crystal  symmetry  functional  remark  result
RhTi3  Pm-3m, No. 221  HSE06  doubtful  frequency of the lowest Γ-point optical mode (negative values denote imaginary frequencies) -28.90 cm-1
Al2NTi6  Fm-3m, No. 225  MS-PBEl  -  volume 15.3 Å^3/atom